| formula | system | theory | remark | removal energy (at the easiest site found, with any ligands taken from the surface) [eV] |
|---|---|---|---|---|
| fluorinated α-Al2O3(0001), with 15.3 bridging F per nm², after replacing 1.5 O per nm² by 2 F each | removal of one surface atom as AlF3(g), 1.37 nm² cell | HSE06//r²SCAN+rVV10 | not checked against measurements; a rebuilt layer, which a real surface needn't reach; an upper bound | 2.73 |
| initially bare Cu(110), after adsorbing 16.7 H per nm² | removal of one surface atom as CuH(g), 0.72 nm² cell | r²SCAN+rVV10 | not checked against measurements; a rebuilt layer, which a real surface needn't reach; an upper bound | 3.42 |
| initially bare Si0.5Ge0.5(100), with buckled dimers (p(2×2)), after adsorbing 4.9 F per nm² | removal of one surface atom as GeF4(g), 1.23 nm² cell | r²SCAN+rVV10 | not checked against measurements; a rebuilt layer, which a real surface needn't reach; an upper bound; one random arrangement of the alloy | 7.96 |
| AlN(10-10), initially unterminated, after 3.2 N/nm² were exchanged for 3 Cl each | removal of one surface atom as AlCl3(g), 0.93 nm² cell | r²SCAN+rVV10 | not checked against measurements; an upper bound | 3.62 |
| fluorinated rutile SnO2(110), with 4.7 terminal F and 4.7 bridging F per nm², after replacing 3.1 O per nm² by 2 F each | removal of one surface atom as SnF4(g), 1.29 nm² cell | r²SCAN+rVV10 | not checked against measurements; a rebuilt layer, which a real surface needn't reach; an upper bound; sensitive to the slab's thickness | 1.20 |
| originally adsorbate-free Si(100) with buckled dimer rows in p(2×2) order, with 13.5 Cl nm⁻² added by adsorption | removal of one surface atom as SiCl4(g), 1.18 nm² cell | HSE06//r²SCAN+rVV10 | not checked against measurements; a rebuilt layer, which a real surface needn't reach; an upper bound | 0.95 |
| initially bare Ru(0001), after adsorbing 15.9 O per nm² | removal of one surface atom as RuO4(g), 0.76 nm² cell | RPBE//r²SCAN+rVV10 | not checked against measurements; an upper bound | 2.82 |
| Cl-substituted a-InGaZnO4 (initially bare, 7.7 O nm⁻² replaced, 2 Cl for each) | removal of one surface atom as GaCl3(g), 1.16 nm² cell | r²SCAN+rVV10 | not checked against measurements; a rebuilt layer, which a real surface needn't reach; an upper bound; one patch of a glass that a learned potential made | 1.54 |
| initially bare InP(110), after adsorbing 4.1 HF per nm² | removal of one surface atom as PF3(g), 1.47 nm² cell | r²SCAN+rVV10 | not checked against measurements; a rebuilt layer, which a real surface needn't reach; an upper bound | 2.82 |
| initially bare Pd(111), after adsorbing 3.8 H per nm² | removal of one surface atom as Pd(g), 0.79 nm² cell | RPBE//r²SCAN+rVV10 | not checked against measurements; an upper bound; its electronic state is in doubt; r2SCAN+rVV10's magnetism here may be an artefact | 3.92 |
| restructured a-Si3N4 with NH2 and NH groups after substituting F for 3.4 NH2 groups per nm² | removal of one surface atom as SiF4(g), 1.16 nm² cell | rev-vdW-DF2//r²SCAN+rVV10 | not checked against measurements; an upper bound; one patch of a glass that a learned potential made | 10.02 |
| initially adsorbate-free β-Ga2O3(010) surface in a rearranged configuration, carrying adsorbed H at 10.2/nm² | removal of one surface atom as H2O(g), 1.37 nm² cell | rev-vdW-DF2//r²SCAN+rVV10 | not checked against measurements; a rebuilt layer, which a real surface needn't reach; an upper bound | 1.62 |